Computed values

Ag2CdGeS4 (No. 33); r²SCAN; root-mean-square displacement of silver atoms along a at 298 K 0.195 Å; rms displacement of Ag along the b axis at 298 K 0.192 Å; r.m.s. amplitude of thermal vibration of Ag along the c-axis at T = 298 K 0.175 Å; root-mean-square displacement of cadmium atoms along a at 298 K 0.140 Å; rms displacement of Cd along the b axis at 298 K 0.145 Å; r.m.s. amplitude of thermal vibration of Cd along the c-axis at T = 298 K 0.143 Å
Zn(NH3)CO3 (Pna21); r²SCAN+rVV10; root-mean-square displacement of zinc atoms along a at 298 K 0.131 Å; rms displacement of Zn along the b axis at 298 K 0.141 Å; r.m.s. amplitude of thermal vibration of Zn along the c-axis at T = 298 K 0.157 Å; root-mean-square displacement of carbon atoms along a at 298 K 0.122 Å; rms displacement of C along the b axis at 298 K 0.126 Å; r.m.s. amplitude of thermal vibration of C along the c-axis at T = 298 K 0.140 Å
Ba6Lu2W3O18 (R-3m); r²SCAN; r.m.s. amplitude of thermal vibration of Ba along the c-axis at T = 298 K 0.086 Å; rms vibrational amplitude of barium in a direction perpendicular to c at 298 K 0.085 Å; r.m.s. amplitude of thermal vibration of Lu along the c-axis at T = 298 K 0.059 Å; rms vibrational amplitude of lutetium in a direction perpendicular to c at 298 K 0.058 Å; r.m.s. amplitude of thermal vibration of W along the c-axis at T = 298 K 0.057 Å; rms vibrational amplitude of tungsten in a direction perpendicular to c at 298 K 0.057 Å
SrAgF4 (No. 140); r²SCAN; r.m.s. amplitude of thermal vibration of Ag along the c-axis at T = 298 K 0.084 Å; rms vibrational amplitude of silver in a direction perpendicular to c at 298 K 0.104 Å; r.m.s. amplitude of thermal vibration of Sr along the c-axis at T = 298 K 0.095 Å; rms vibrational amplitude of strontium in a direction perpendicular to c at 298 K 0.090 Å; r.m.s. amplitude of thermal vibration of F along the c-axis at T = 298 K 0.128 Å; rms vibrational amplitude of fluorine in a direction perpendicular to c at 298 K 0.123 Å
Cs2NaAsO4 (No. 11); r²SCAN; root-mean-square displacement of arsenic atoms along a at 298 K 0.103 Å; rms displacement of As along the b axis at 298 K 0.099 Å; r.m.s. amplitude of thermal vibration of As along the c-axis at T = 298 K 0.091 Å; root-mean-square displacement of oxygen atoms along a at 298 K 0.144 Å; rms displacement of O along the b axis at 298 K 0.142 Å; r.m.s. amplitude of thermal vibration of O along the c-axis at T = 298 K 0.132 Å
RbNdSe2 (R-3m); r²SCAN+rVV10; r.m.s. amplitude of thermal vibration of Rb along the c-axis at T = 298 K 0.116 Å; rms vibrational amplitude of rubidium in a direction perpendicular to c at 298 K 0.136 Å; r.m.s. amplitude of thermal vibration of Nd along the c-axis at T = 298 K 0.106 Å; rms vibrational amplitude of neodymium in a direction perpendicular to c at 298 K 0.090 Å; r.m.s. amplitude of thermal vibration of Se along the c-axis at T = 298 K 0.101 Å; rms vibrational amplitude of selenium in a direction perpendicular to c at 298 K 0.100 Å
SrCaMgAs2 (No. 36); r²SCAN+rVV10; root-mean-square displacement of strontium atoms along a at 298 K 0.099 Å; rms displacement of Sr along the b axis at 298 K 0.095 Å; r.m.s. amplitude of thermal vibration of Sr along the c-axis at T = 298 K 0.139 Å; root-mean-square displacement of calcium atoms along a at 298 K 0.096 Å; rms displacement of Ca along the b axis at 298 K 0.113 Å; r.m.s. amplitude of thermal vibration of Ca along the c-axis at T = 298 K 0.090 Å
AgMgGaF6 (No. 163); r²SCAN; r.m.s. amplitude of thermal vibration of F along the c-axis at T = 298 K 0.144 Å; rms vibrational amplitude of fluorine in a direction perpendicular to c at 298 K 0.124 Å
KCaBe2(BO3)2F (No. 163); r²SCAN; r.m.s. amplitude of thermal vibration of B along the c-axis at T = 298 K 0.084 Å; rms vibrational amplitude of boron in a direction perpendicular to c at 298 K 0.066 Å; r.m.s. amplitude of thermal vibration of O along the c-axis at T = 298 K 0.114 Å; rms vibrational amplitude of oxygen in a direction perpendicular to c at 298 K 0.071 Å; r.m.s. amplitude of thermal vibration of F along the c-axis at T = 298 K 0.081 Å; rms vibrational amplitude of fluorine in a direction perpendicular to c at 298 K 0.116 Å
CaPdF6 (No. 163); r²SCAN; r.m.s. amplitude of thermal vibration of Ca along the c-axis at T = 298 K 0.107 Å; rms vibrational amplitude of calcium in a direction perpendicular to c at 298 K 0.123 Å; r.m.s. amplitude of thermal vibration of Pd along the c-axis at T = 298 K 0.089 Å; rms vibrational amplitude of palladium in a direction perpendicular to c at 298 K 0.105 Å; r.m.s. amplitude of thermal vibration of F along the c-axis at T = 298 K 0.142 Å; rms vibrational amplitude of fluorine in a direction perpendicular to c at 298 K 0.145 Å
NaHg2O2I (No. 180); r²SCAN; r.m.s. amplitude of thermal vibration of Na along the c-axis at T = 298 K 0.143 Å; rms vibrational amplitude of sodium in a direction perpendicular to c at 298 K 0.165 Å; r.m.s. amplitude of thermal vibration of Hg along the c-axis at T = 298 K 0.149 Å; rms vibrational amplitude of mercury in a direction perpendicular to c at 298 K 0.116 Å; r.m.s. amplitude of thermal vibration of O along the c-axis at T = 298 K 0.162 Å; rms vibrational amplitude of oxygen in a direction perpendicular to c at 298 K 0.118 Å
CuHg2AlTe4 (No. 31); r²SCAN+rVV10; root-mean-square displacement of aluminum atoms along a at 298 K 0.123 Å; rms displacement of Al along the b axis at 298 K 0.122 Å; r.m.s. amplitude of thermal vibration of Al along the c-axis at T = 298 K 0.118 Å; root-mean-square displacement of tellurium atoms along a at 298 K 0.127 Å; rms displacement of Te along the b axis at 298 K 0.125 Å; r.m.s. amplitude of thermal vibration of Te along the c-axis at T = 298 K 0.121 Å
Cs5TlCl6 (C2/m); r²SCAN+rVV10; root-mean-square displacement of cesium atoms along a at 298 K 0.193 Å; rms displacement of Cs along the b axis at 298 K 0.194 Å; r.m.s. amplitude of thermal vibration of Cs along the c-axis at T = 298 K 0.195 Å; root-mean-square displacement of thallium atoms along a at 298 K 0.196 Å; rms displacement of Tl along the b axis at 298 K 0.194 Å; r.m.s. amplitude of thermal vibration of Tl along the c-axis at T = 298 K 0.198 Å
Zn2SiO4-V (Imma); r²SCAN; root-mean-square displacement of zinc atoms along a at 298 K 0.075 Å; rms displacement of Zn along the b axis at 298 K 0.073 Å; r.m.s. amplitude of thermal vibration of Zn along the c-axis at T = 298 K 0.084 Å; root-mean-square displacement of silicon atoms along a at 298 K 0.058 Å; rms displacement of Si along the b axis at 298 K 0.058 Å; r.m.s. amplitude of thermal vibration of Si along the c-axis at T = 298 K 0.060 Å
SrMn2AsP (No. 107); r²SCAN; r.m.s. amplitude of thermal vibration of Sr along the c-axis at T = 298 K 0.120 Å; rms vibrational amplitude of strontium in a direction perpendicular to c at 298 K 0.115 Å; r.m.s. amplitude of thermal vibration of Mn along the c-axis at T = 298 K 0.105 Å; rms vibrational amplitude of manganese in a direction perpendicular to c at 298 K 0.089 Å; r.m.s. amplitude of thermal vibration of As along the c-axis at T = 298 K 0.093 Å; rms vibrational amplitude of arsenic in a direction perpendicular to c at 298 K 0.094 Å
LiHoP4O12 (No. 15); r²SCAN; root-mean-square displacement of phosphorus atoms along a at 298 K 0.074 Å; rms displacement of P along the b axis at 298 K 0.075 Å; r.m.s. amplitude of thermal vibration of P along the c-axis at T = 298 K 0.078 Å; root-mean-square displacement of oxygen atoms along a at 298 K 0.100 Å; rms displacement of O along the b axis at 298 K 0.097 Å; r.m.s. amplitude of thermal vibration of O along the c-axis at T = 298 K 0.098 Å
CsCrP2O7 (No. 14); r²SCAN+U; root-mean-square displacement of cesium atoms along a at 298 K 0.120 Å; rms displacement of Cs along the b axis at 298 K 0.128 Å; r.m.s. amplitude of thermal vibration of Cs along the c-axis at T = 298 K 0.123 Å; root-mean-square displacement of chromium atoms along a at 298 K 0.065 Å; rms displacement of Cr along the b axis at 298 K 0.060 Å; r.m.s. amplitude of thermal vibration of Cr along the c-axis at T = 298 K 0.065 Å
Cs2Zr(IO3)6 (No. 148); r²SCAN; r.m.s. amplitude of thermal vibration of O along the c-axis at T = 298 K 0.142 Å; rms vibrational amplitude of oxygen in a direction perpendicular to c at 298 K 0.144 Å
RhVO4 (No. 63); r²SCAN; root-mean-square displacement of rhodium atoms along a at 298 K 0.056 Å; rms displacement of Rh along the b axis at 298 K 0.060 Å; r.m.s. amplitude of thermal vibration of Rh along the c-axis at T = 298 K 0.053 Å; root-mean-square displacement of vanadium atoms along a at 298 K 0.057 Å; rms displacement of V along the b axis at 298 K 0.060 Å; r.m.s. amplitude of thermal vibration of V along the c-axis at T = 298 K 0.068 Å
erniggliite (Tl2SnAs2S6); r²SCAN+rVV10; r.m.s. amplitude of thermal vibration of Tl along the c-axis at T = 298 K 0.146 Å; rms vibrational amplitude of thallium in a direction perpendicular to c at 298 K 0.221 Å; r.m.s. amplitude of thermal vibration of Sn along the c-axis at T = 298 K 0.134 Å; rms vibrational amplitude of tin in a direction perpendicular to c at 298 K 0.098 Å; r.m.s. amplitude of thermal vibration of As along the c-axis at T = 298 K 0.119 Å; rms vibrational amplitude of arsenic in a direction perpendicular to c at 298 K 0.123 Å
Cu2FeSiS4 (No. 31); r²SCAN; root-mean-square displacement of copper atoms along a at 298 K 0.120 Å; rms displacement of Cu along the b axis at 298 K 0.119 Å; r.m.s. amplitude of thermal vibration of Cu along the c-axis at T = 298 K 0.111 Å; root-mean-square displacement of iron atoms along a at 298 K 0.099 Å; rms displacement of Fe along the b axis at 298 K 0.108 Å; r.m.s. amplitude of thermal vibration of Fe along the c-axis at T = 298 K 0.102 Å
Gd4Ga2O9 (P21/c); r²SCAN; root-mean-square displacement of gadolinium atoms along a at 298 K 0.067 Å; rms displacement of Gd along the b axis at 298 K 0.069 Å; r.m.s. amplitude of thermal vibration of Gd along the c-axis at T = 298 K 0.075 Å; root-mean-square displacement of gallium atoms along a at 298 K 0.071 Å; rms displacement of Ga along the b axis at 298 K 0.067 Å; r.m.s. amplitude of thermal vibration of Ga along the c-axis at T = 298 K 0.066 Å
ordered CdSe0.5S0.5 (No. 156); r²SCAN+rVV10; r.m.s. amplitude of thermal vibration of Cd along the c-axis at T = 298 K 0.145 Å; rms vibrational amplitude of cadmium in a direction perpendicular to c at 298 K 0.143 Å; r.m.s. amplitude of thermal vibration of Se along the c-axis at T = 298 K 0.127 Å; rms vibrational amplitude of selenium in a direction perpendicular to c at 298 K 0.133 Å; r.m.s. amplitude of thermal vibration of S along the c-axis at T = 298 K 0.127 Å; rms vibrational amplitude of sulfur in a direction perpendicular to c at 298 K 0.122 Å
KFe2S3 (Cmcm); r²SCAN; root-mean-square displacement of potassium atoms along a at 298 K 0.186 Å; rms displacement of K along the b axis at 298 K 0.217 Å; r.m.s. amplitude of thermal vibration of K along the c-axis at T = 298 K 0.192 Å; root-mean-square displacement of iron atoms along a at 298 K 0.119 Å; rms displacement of Fe along the b axis at 298 K 0.149 Å; r.m.s. amplitude of thermal vibration of Fe along the c-axis at T = 298 K 0.100 Å
LiSrN (No. 131); r²SCAN; r.m.s. amplitude of thermal vibration of Li along the c-axis at T = 298 K 0.139 Å; rms vibrational amplitude of lithium in a direction perpendicular to c at 298 K 0.110 Å; r.m.s. amplitude of thermal vibration of Sr along the c-axis at T = 298 K 0.083 Å; rms vibrational amplitude of strontium in a direction perpendicular to c at 298 K 0.094 Å; r.m.s. amplitude of thermal vibration of N along the c-axis at T = 298 K 0.107 Å; rms vibrational amplitude of nitrogen in a direction perpendicular to c at 298 K 0.098 Å
orthorhombic perovskite NaMgF3; r²SCAN; root-mean-square displacement of sodium atoms along a at 298 K 0.113 Å; rms displacement of Na along the b axis at 298 K 0.129 Å; r.m.s. amplitude of thermal vibration of Na along the c-axis at T = 298 K 0.115 Å; root-mean-square displacement of magnesium atoms along a at 298 K 0.076 Å; rms displacement of Mg along the b axis at 298 K 0.076 Å; r.m.s. amplitude of thermal vibration of Mg along the c-axis at T = 298 K 0.078 Å
LiLa(CN2)2 (P21/m); r²SCAN; root-mean-square displacement of lithium atoms along a at 298 K 0.121 Å; rms displacement of Li along the b axis at 298 K 0.124 Å; r.m.s. amplitude of thermal vibration of Li along the c-axis at T = 298 K 0.112 Å; root-mean-square displacement of lanthanum atoms along a at 298 K 0.089 Å; rms displacement of La along the b axis at 298 K 0.076 Å; r.m.s. amplitude of thermal vibration of La along the c-axis at T = 298 K 0.079 Å
SrAl2Ge2 (P-3m1); r²SCAN; r.m.s. amplitude of thermal vibration of Sr along the c-axis at T = 298 K 0.095 Å; rms vibrational amplitude of strontium in a direction perpendicular to c at 298 K 0.092 Å; r.m.s. amplitude of thermal vibration of Al along the c-axis at T = 298 K 0.092 Å; rms vibrational amplitude of aluminum in a direction perpendicular to c at 298 K 0.089 Å; r.m.s. amplitude of thermal vibration of Ge along the c-axis at T = 298 K 0.085 Å; rms vibrational amplitude of germanium in a direction perpendicular to c at 298 K 0.083 Å
CuAl2AsSe2 (No. 119); r²SCAN; r.m.s. amplitude of thermal vibration of Cu along the c-axis at T = 298 K 0.132 Å; rms vibrational amplitude of copper in a direction perpendicular to c at 298 K 0.128 Å; r.m.s. amplitude of thermal vibration of Al along the c-axis at T = 298 K 0.095 Å; rms vibrational amplitude of aluminum in a direction perpendicular to c at 298 K 0.093 Å; r.m.s. amplitude of thermal vibration of As along the c-axis at T = 298 K 0.089 Å; rms vibrational amplitude of arsenic in a direction perpendicular to c at 298 K 0.086 Å
LaYGa2O6 (No. 26); r²SCAN; root-mean-square displacement of gallium atoms along a at 298 K 0.059 Å; rms displacement of Ga along the b axis at 298 K 0.060 Å; r.m.s. amplitude of thermal vibration of Ga along the c-axis at T = 298 K 0.060 Å; root-mean-square displacement of oxygen atoms along a at 298 K 0.076 Å; rms displacement of O along the b axis at 298 K 0.075 Å; r.m.s. amplitude of thermal vibration of O along the c-axis at T = 298 K 0.076 Å
LaGaOSe2 (Pca21); r²SCAN; root-mean-square displacement of oxygen atoms along a at 298 K 0.084 Å; rms displacement of O along the b axis at 298 K 0.095 Å; r.m.s. amplitude of thermal vibration of O along the c-axis at T = 298 K 0.084 Å; root-mean-square displacement of selenium atoms along a at 298 K 0.102 Å; rms displacement of Se along the b axis at 298 K 0.092 Å; r.m.s. amplitude of thermal vibration of Se along the c-axis at T = 298 K 0.099 Å
BaPr2Sc2O7 (No. 136); r²SCAN; r.m.s. amplitude of thermal vibration of O along the c-axis at T = 298 K 0.087 Å; rms vibrational amplitude of oxygen in a direction perpendicular to c at 298 K 0.085 Å